Relaxed structures from a DFT study of S on Zn's site at the perfect screw dislocation in ZnS (F-43m)

They can include metastable forms and reference structures, such as a clean host or a free molecule. Learned potentials proposed many of the starting structures, and made any amorphous part.

The defect in the dipole's cell (S289Zn287, charge -1, net moment 1 μB), relaxed in r2SCAN:
576
Lattice="20.1315 -18.6379 1.9058 19.5898 18.6379 -1.9058 0 0 15.2456" pbc="T T T"
Zn 13.942 9.673 -0.7
Zn 27.182 9.742 -0.729
S 13.933 11.998 -0.662
Zn 24.976 6.632 -0.635
S 24.978 8.967 -0.588
S 22.778 5.844 -0.534
Zn 18.36 6.573 -0.536
S 18.361 8.905 -0.542
Zn 20.555 9.702 -0.506
S 20.549 12.034 -0.384
Zn 16.122 12.777 -0.436
Zn 22.739 12.832 -0.417
S 16.09 15.098 -0.151
S 22.699 15.162 -0.188
Zn 18.268 15.9 -0.108
S 1.877 -0.386 0.184
Zn 4.054 0.425 0.227
Zn 37.125 0.338 0.294
Zn 11.919 -2.742 0.396
S 34.939 -0.461 0.417
S 8.468 -0.348 0.412
S 4.031 2.749 0.448
Zn 6.22 3.541 0.614
Zn 29.633 -5.692 0.662
Zn 32.711 3.429 0.692
S 6.227 5.867 0.655
S 32.709 5.78 0.813
Zn 30.554 0.254 0.935
S 30.521 2.643 0.898
Zn 8.435 6.627 0.866
Zn 10.629 9.77 0.909
Zn 28.294 6.612 1.046
Zn 9.792 -5.762 1.137
S 10.655 2.685 1.054
S 12.851 5.788 1.101
S 28.288 8.952 1.148
S 32.287 -3.33 1.238
Zn 10.635 0.358 1.152
S 15.056 8.887 1.214
S 7.59 -6.556 1.322
Zn 12.865 3.454 1.252
Zn 26.094 3.524 1.302
S 26.086 5.86 1.253
Zn 15.055 6.56 1.262
Zn 23.866 9.734 1.333
S 9.807 -3.428 1.367
S 17.285 2.679 1.428
S 19.473 5.81 1.376
Zn 21.669 6.607 1.373
S 21.67 8.941 1.392
Zn 17.249 9.678 1.36
S 28.331 -0.357 1.497
S 23.896 2.744 1.458
Zn 19.48 3.478 1.479
S 17.244 12.006 1.465
S 23.861 12.068 1.466
Zn 19.43 12.804 1.535
Zn 5.29 -2.663 1.647
S 15.126 -0.459 1.555
Zn 17.315 0.349 1.639
S 21.745 -0.386 1.72
Zn 23.936 0.414 1.672
Zn 21.578 15.938 1.748
S 19.399 15.13 1.772
S 19.658 -3.514 2.038
Zn 21.846 -2.707 2.049
Zn 15.254 -2.764 2.062
Zn 28.581 -2.649 2.13
S 5.168 -0.357 2.114
Zn 0.756 0.388 2.112
S 26.325 -3.443 2.157
S 38.296 -0.417 2.153
Zn 19.737 -15.165 2.336
S 17.515 -6.64 2.34
S 24.133 -6.569 2.327
Zn 19.706 -5.84 2.271
S 13.082 -3.557 2.307
Zn 7.337 0.454 2.32
S 17.547 -15.963 2.397
S 19.741 -12.83 2.435
Zn 21.935 -12.03 2.438
S 21.94 -9.698 2.414
Zn 17.521 -8.971 2.447
Zn 26.342 -5.769 2.413
Zn 33.75 0.305 2.432
Zn 24.14 -8.898 2.47
S 7.336 2.771 2.531
Zn 15.32 -12.091 2.551
S 15.325 -9.755 2.587
Zn 13.104 -5.873 2.555
S 33.839 2.675 2.565
S 28.563 -9.682 2.65
S 30.743 -6.545 2.651
Zn 31.605 6.584 2.743
S 31.618 -0.418 2.805
Zn 29.417 3.48 2.828
S 9.542 5.824 2.802
S 11.739 8.932 2.845
Zn 10.901 -8.919 2.878
Zn 9.54 3.492 2.914
S 29.4 5.829 2.922
S 10.902 -6.58 2.996
Zn 11.745 6.602 2.974
Zn 32.922 -5.777 3.114
Zn 13.949 9.674 3.11
Zn 27.184 9.743 3.079
S 13.949 11.983 3.143
S 11.803 -0.518 3.207
S 13.969 2.654 3.19
S 27.205 2.762 3.195
S 16.165 5.778 3.183
Zn 24.98 6.632 3.17
S 24.98 8.968 3.22
Zn 6.47 -5.785 3.258
Zn 16.168 3.446 3.311
S 22.781 5.845 3.274
Zn 18.361 6.574 3.273
S 18.364 8.906 3.266
Zn 20.557 9.704 3.304
Zn 8.589 -2.618 3.426
Zn 13.98 0.313 3.411
Zn 27.233 0.429 3.403
S 20.593 2.715 3.396
Zn 22.788 3.512 3.357
S 20.551 12.035 3.425
Zn 16.124 12.772 3.381
Zn 22.741 12.834 3.393
S 6.421 -3.447 3.504
S 18.44 -0.42 3.573
S 25.041 -0.359 3.593
Zn 20.628 0.386 3.599
S 22.7 15.164 3.624
S 33.099 -3.55 3.696
S 16.17 15.088 3.708
Zn 18.322 15.91 3.725
Zn 35.199 -2.735 3.75
Zn 18.548 -2.738 3.92
S 16.367 -3.544 3.985
S 22.977 -3.474 3.974
Zn 25.18 -2.674 4.004
S 1.882 -0.381 3.994
Zn 4.059 0.429 4.037
Zn 37.191 0.37 4.101
S 20.864 -15.92 4.226
S 20.824 -6.601 4.188
Zn 16.408 -5.867 4.241
Zn 23.021 -5.801 4.21
Zn 11.918 -2.741 4.206
S 35.025 -0.43 4.224
S 8.468 -0.347 4.222
Zn 16.434 -15.186 4.327
Zn 23.052 -15.118 4.263
S 23.053 -12.787 4.345
Zn 18.634 -12.061 4.348
S 18.637 -9.727 4.349
Zn 20.833 -8.931 4.312
S 29.697 -3.395 4.255
S 4.034 2.754 4.259
S 16.44 -12.847 4.44
S 25.256 -9.663 4.393
S 14.217 -6.648 4.449
S 27.458 -6.543 4.361
Zn 6.223 3.546 4.425
Zn 25.25 -11.992 4.451
Zn 14.217 -8.978 4.506
Zn 27.463 -8.874 4.525
Zn 29.664 -5.715 4.521
Zn 32.728 3.473 4.492
S 6.229 5.872 4.465
Zn 30.536 0.489 4.632
S 32.718 5.816 4.628
Zn 8.437 6.629 4.676
Zn 10.638 9.749 4.718
S 12.009 -9.713 4.754
S 30.502 2.802 4.751
Zn 9.793 -5.76 4.947
S 10.656 2.686 4.864
S 12.851 5.788 4.907
Zn 28.295 6.617 4.856
Zn 10.635 0.359 4.962
S 15.062 8.878 5.024
S 28.288 8.958 4.96
S 7.591 -6.555 5.131
Zn 12.865 3.453 5.062
Zn 26.092 3.534 5.104
S 26.086 5.868 5.064
Zn 15.057 6.552 5.074
Zn 23.869 9.734 5.141
S 9.807 -3.426 5.177
S 17.286 2.677 5.236
S 19.475 5.81 5.184
Zn 21.671 6.607 5.181
S 21.673 8.94 5.2
Zn 17.255 9.668 5.172
Zn 31.759 -2.624 5.337
S 28.349 -0.301 5.329
S 23.895 2.749 5.267
Zn 19.48 3.478 5.287
S 17.254 11.993 5.279
S 23.864 12.068 5.275
Zn 19.437 12.798 5.348
S 15.125 -0.459 5.365
Zn 17.313 0.348 5.446
Zn 5.292 -2.663 5.458
S 21.739 -0.383 5.526
Zn 23.927 0.42 5.474
S 19.418 15.123 5.606
Zn 21.591 15.936 5.569
S 19.662 -3.51 5.844
Zn 21.851 -2.704 5.846
Zn 15.252 -2.763 5.87
S 5.168 -0.356 5.925
Zn 0.775 0.396 5.929
S 26.288 -3.439 5.973
Zn 28.459 -2.591 5.992
S 38.321 -0.41 5.973
Zn 19.757 -15.148 6.148
S 24.137 -6.563 6.14
Zn 19.711 -5.835 6.08
S 13.08 -3.555 6.117
Zn 7.338 0.454 6.131
S 17.57 -15.938 6.208
S 19.752 -12.816 6.247
Zn 21.946 -12.021 6.249
S 21.947 -9.69 6.225
S 17.519 -6.633 6.15
Zn 26.344 -5.772 6.234
Zn 33.839 0.317 6.166
Zn 17.529 -8.963 6.257
Zn 24.146 -8.893 6.282
S 7.336 2.771 6.342
Zn 15.332 -12.073 6.361
S 15.331 -9.74 6.399
Zn 13.104 -5.871 6.365
S 31.647 -0.458 6.422
S 33.833 2.668 6.365
S 28.566 -9.677 6.462
S 30.768 -6.559 6.483
S 9.543 5.822 6.612
Zn 31.606 6.594 6.559
Zn 10.902 -8.914 6.69
Zn 9.54 3.49 6.725
Zn 29.383 3.533 6.683
S 11.741 8.923 6.658
S 10.901 -6.577 6.807
S 29.392 5.864 6.755
Zn 11.748 6.591 6.785
Zn 32.974 -5.833 6.925
Zn 13.949 9.668 6.907
Zn 27.184 9.745 6.893
S 13.951 11.991 6.947
S 11.803 -0.519 7.019
S 13.969 2.65 7
S 27.185 2.787 7.017
S 16.17 5.766 6.991
Zn 24.978 6.635 6.982
S 24.98 8.97 7.033
Zn 6.473 -5.785 7.069
Zn 16.17 3.436 7.122
S 22.779 5.847 7.086
Zn 18.364 6.567 7.084
S 18.371 8.897 7.077
Zn 20.562 9.698 7.115
Zn 8.591 -2.618 7.237
Zn 13.981 0.31 7.222
Zn 27.198 0.459 7.206
S 20.59 2.716 7.207
Zn 22.784 3.515 7.166
S 20.559 12.028 7.236
Zn 16.137 12.769 7.184
Zn 22.747 12.83 7.204
S 32.943 -3.528 7.258
S 6.423 -3.447 7.315
S 18.435 -0.419 7.383
S 25.02 -0.351 7.403
Zn 20.622 0.388 7.407
S 22.709 15.159 7.442
Zn 35.111 -2.763 7.495
S 16.099 15.088 7.475
Zn 18.273 15.898 7.52
Zn 18.541 -2.737 7.724
S 16.362 -3.544 7.794
S 22.957 -3.475 7.782
Zn 25.147 -2.662 7.824
S 1.887 -0.383 7.812
Zn 37.174 0.349 7.906
Zn 4.062 0.428 7.852
S 20.871 -15.914 8.041
S 20.82 -6.602 7.999
Zn 23.016 -5.802 8.023
Zn 11.919 -2.742 8.018
S 34.994 -0.455 8.018
S 8.467 -0.348 8.034
Zn 16.438 -15.189 8.134
Zn 23.058 -15.115 8.076
Zn 20.832 -8.933 8.124
Zn 16.407 -5.867 8.051
S 29.662 -3.408 8.088
S 4.034 2.751 8.073
S 23.056 -12.785 8.158
Zn 18.634 -12.063 8.16
S 18.636 -9.729 8.161
S 25.255 -9.664 8.206
S 27.454 -6.549 8.178
Zn 6.223 3.541 8.237
S 16.439 -12.851 8.251
Zn 25.252 -11.993 8.263
Zn 14.218 -8.975 8.318
Zn 27.463 -8.882 8.34
S 14.216 -6.646 8.26
Zn 29.658 -5.733 8.338
Zn 32.718 3.447 8.3
S 6.226 5.867 8.278
Zn 30.492 0.364 8.429
S 32.709 5.79 8.436
S 30.507 2.7 8.525
Zn 8.435 6.618 8.489
Zn 10.635 9.724 8.533
S 12.009 -9.705 8.569
S 10.654 2.682 8.676
S 12.851 5.779 8.718
Zn 28.285 6.631 8.687
Zn 9.793 -5.76 8.76
Zn 10.634 0.356 8.774
S 15.069 8.861 8.814
S 28.285 8.966 8.78
S 7.591 -6.554 8.944
Zn 12.865 3.445 8.873
Zn 26.074 3.544 8.928
S 26.078 5.876 8.882
Zn 15.06 6.536 8.877
S 9.807 -3.426 8.99
S 19.473 5.807 9
Zn 21.67 6.604 8.996
S 21.672 8.938 9.017
Zn 17.258 9.664 8.978
Zn 23.868 9.732 8.956
Zn 31.764 -2.735 9.143
S 28.312 -0.333 9.117
S 17.285 2.677 9.052
S 23.882 2.753 9.081
Zn 19.48 3.475 9.103
S 17.262 11.991 9.08
S 23.863 12.066 9.091
S 15.126 -0.459 9.178
Zn 19.444 12.795 9.153
Zn 5.298 -2.665 9.272
S 21.725 -0.384 9.336
Zn 17.315 0.347 9.263
Zn 23.909 0.426 9.287
S 19.402 15.121 9.396
Zn 21.579 15.933 9.372
Zn 21.82 -2.705 9.649
S 19.64 -3.516 9.651
Zn 15.254 -2.764 9.684
S 5.168 -0.359 9.741
Zn 0.76 0.385 9.74
S 26.25 -3.45 9.775
Zn 28.421 -2.615 9.829
S 38.3 -0.422 9.783
Zn 19.701 -5.842 9.89
S 13.082 -3.556 9.93
Zn 7.337 0.45 9.944
S 17.558 -15.955 10.017
Zn 19.748 -15.159 9.958
S 21.941 -9.697 10.037
S 17.511 -6.641 9.961
S 24.126 -6.572 9.952
Zn 33.822 0.298 9.966
S 19.745 -12.826 10.059
Zn 21.939 -12.029 10.061
Zn 17.521 -8.971 10.069
Zn 24.139 -8.902 10.095
Zn 26.33 -5.781 10.05
Zn 15.323 -12.087 10.172
S 15.324 -9.753 10.21
Zn 13.105 -5.871 10.179
S 31.646 -0.524 10.195
S 33.822 2.647 10.173
S 7.334 2.766 10.155
S 28.561 -9.688 10.275
S 30.76 -6.584 10.293
S 9.539 5.812 10.424
Zn 31.602 6.577 10.37
Zn 10.901 -8.913 10.506
Zn 9.538 3.481 10.537
Zn 29.394 3.479 10.47
S 11.74 8.903 10.47
S 10.901 -6.576 10.621
S 29.395 5.821 10.556
Zn 11.745 6.575 10.597
Zn 32.961 -5.875 10.742
Zn 13.959 9.608 10.706
Zn 27.181 9.746 10.712
S 13.988 11.921 10.709
S 11.803 -0.519 10.831
S 13.968 2.651 10.814
S 27.184 2.772 10.82
S 16.163 5.775 10.809
Zn 24.973 6.636 10.803
S 24.977 8.97 10.849
Zn 6.472 -5.787 10.883
Zn 16.168 3.442 10.936
S 22.776 5.845 10.902
Zn 18.36 6.569 10.898
S 18.362 8.901 10.892
Zn 20.556 9.699 10.928
S 32.921 -3.57 11.046
Zn 13.981 0.31 11.035
Zn 27.186 0.448 11.02
S 20.589 2.712 11.023
Zn 22.782 3.512 10.989
Zn 16.151 12.76 10.99
Zn 22.742 12.83 11.017
S 6.425 -3.449 11.13
Zn 8.592 -2.619 11.051
S 20.551 12.03 11.051
S 18.437 -0.423 11.199
S 25.004 -0.356 11.205
Zn 20.625 0.383 11.229
S 22.698 15.159 11.249
Zn 35.091 -2.773 11.298
S 16.113 15.082 11.263
Zn 18.283 15.898 11.32
Zn 18.545 -2.741 11.545
S 16.364 -3.548 11.609
S 22.909 -3.488 11.582
Zn 25.083 -2.67 11.61
S 1.874 -0.388 11.624
Zn 37.156 0.338 11.72
Zn 4.052 0.422 11.663
S 20.804 -6.613 11.809
Zn 22.999 -5.814 11.833
S 29.591 -3.427 11.849
Zn 11.92 -2.742 11.831
S 34.973 -0.47 11.823
S 8.468 -0.349 11.847
S 20.86 -15.925 11.852
Zn 16.428 -15.203 11.944
Zn 23.049 -15.124 11.887
Zn 20.822 -8.943 11.935
Zn 16.405 -5.871 11.865
S 4.027 2.746 11.884
S 23.048 -12.794 11.97
Zn 18.625 -12.073 11.971
S 18.627 -9.739 11.972
S 25.247 -9.674 12.017
S 27.443 -6.563 11.988
Zn 6.217 3.534 12.049
S 16.429 -12.864 12.061
Zn 25.245 -12.003 12.075
Zn 14.214 -8.983 12.13
S 14.214 -6.654 12.072
Zn 29.648 -5.755 12.146
Zn 32.717 3.431 12.116
S 6.221 5.86 12.089
Zn 27.454 -8.894 12.153
S 32.706 5.776 12.246
Zn 30.474 0.341 12.28
S 30.508 2.672 12.329
Zn 8.43 6.609 12.3
Zn 10.626 9.708 12.345
S 12.006 -9.721 12.379
S 10.655 2.682 12.489
S 12.849 5.783 12.536
Zn 28.293 6.606 12.491
Zn 9.793 -5.76 12.573
Zn 10.635 0.356 12.587
S 28.287 8.947 12.587
Zn 12.864 3.449 12.688
Zn 26.086 3.53 12.744
S 26.082 5.863 12.693
Zn 15.055 6.551 12.7
S 15.054 8.879 12.653
S 7.59 -6.554 12.76
S 9.809 -3.427 12.803
S 19.471 5.809 12.812
Zn 21.667 6.606 12.81
S 21.668 8.939 12.829
Zn 17.249 9.668 12.795
Zn 23.864 9.733 12.77
Zn 31.627 -2.696 12.886
S 28.291 -0.37 12.907
S 17.284 2.677 12.864
S 23.891 2.743 12.896
Zn 19.479 3.477 12.916
S 17.245 11.996 12.903
S 23.86 12.067 12.902
S 15.126 -0.46 12.991
Zn 19.432 12.798 12.969
Zn 5.29 -2.666 13.083
Zn 17.315 0.347 13.075
Zn 23.925 0.413 13.114
S 21.737 -0.39 13.156
S 19.392 15.124 13.208
Zn 21.572 15.932 13.185
S 19.652 -3.517 13.473
S 26.145 -3.481 13.545
Zn 15.254 -2.765 13.497
Zn 21.84 -2.711 13.485
S 5.166 -0.36 13.55
Zn 28.306 -2.684 13.613
S 38.284 -0.425 13.598
Zn 0.745 0.382 13.553
Zn 19.701 -5.844 13.706
S 13.082 -3.558 13.742
S 17.546 -15.966 13.829
Zn 19.736 -15.168 13.77
S 21.929 -9.708 13.848
S 17.51 -6.644 13.774
S 24.104 -6.59 13.759
Zn 33.805 0.278 13.785
Zn 7.336 0.451 13.755
S 19.736 -12.835 13.87
Zn 21.93 -12.038 13.873
Zn 17.518 -8.975 13.881
Zn 24.127 -8.915 13.906
Zn 26.308 -5.8 13.861
Zn 36.008 3.428 13.854
Zn 15.318 -12.095 13.985
S 15.322 -9.76 14.022
Zn 13.104 -5.875 13.99
S 31.642 -0.567 14.022
S 33.816 2.634 13.989
S 7.334 2.768 13.966
S 28.553 -9.701 14.085
S 30.762 -6.608 14.093
S 9.54 5.819 14.237
Zn 31.603 6.572 14.182
Zn 10.9 -8.921 14.315
Zn 9.539 3.487 14.349
Zn 29.411 3.459 14.294
S 11.736 8.923 14.29
S 10.901 -6.583 14.432
S 29.4 5.807 14.364
Zn 11.745 6.593 14.413
Zn 32.99 -6.016 14.498
S 33.043 -3.695 14.569
S 11.803 -0.519 14.643
S 13.968 2.652 14.626
S 27.197 2.753 14.631
S 16.164 5.776 14.622
Zn 6.469 -5.785 14.696
Zn 16.167 3.444 14.748
Zn 13.981 0.311 14.847
Zn 27.225 0.423 14.836
S 20.592 2.713 14.834
Zn 22.786 3.51 14.798
S 6.422 -3.447 14.94
Zn 8.59 -2.618 14.861
S 18.44 -0.422 15.011
S 25.035 -0.37 15.029
Zn 20.629 0.383 15.041
Zn 35.148 -2.725 15.106
S 16.366 -3.547 15.421
S 22.955 -3.482 15.418
Zn 18.547 -2.74 15.358
S 29.495 -3.441 15.454
Zn 25.159 -2.685 15.476
S 20.812 -6.611 15.624
Zn 23.008 -5.809 15.649
S 20.855 -15.927 15.663
Zn 23.044 -15.127 15.699
Zn 20.823 -8.941 15.748
Zn 16.405 -5.871 15.677
S 23.044 -12.798 15.781
Zn 18.622 -12.075 15.784
S 18.628 -9.74 15.784
S 25.241 -9.681 15.827
S 27.433 -6.579 15.786
S 16.427 -12.869 15.874
Zn 25.241 -12.007 15.887
Zn 14.214 -8.984 15.941
S 14.215 -6.654 15.884
Zn 27.447 -8.897 15.963
S 12.007 -9.724 16.189
